Simulation summary

## α-quartz SiO$_{2}$ (space group P3$_{2}$21), S-S pair (S$_\text{O}$–S$_\text{O}$), charge 0, atom: S with 2 Si at 2.08 to 2.09 Å, part of the defect
HSE06 ΔSCF on r2SCAN geometries results
remark: such values missed their lab check, which had only other elements
S 2p binding energy minus that of sulfur substituting for oxygen in charge state 0: 0.01 eV

## molybdenite (MoS$_{2}$) (space group P6$_{3}$/mmc), F at the S position (F$_\text{S}$), 2H polytype, at the measured lattice, charge +1, atom: S with 3 Mo at 2.38 to 2.41 Å, 4.2 Å from the defect
r2SCAN ΔSCF results
remark: such values missed their lab check, which had only other elements
S 2p core-level shift relative to the perfect crystal: 0.50 eV
initial-state term of ΔE$_{B}$(S 2p) (defective minus perfect crystal): 0.51 eV
final-state contribution to the S 2p core-level shift relative to the perfect crystal: -0.01 eV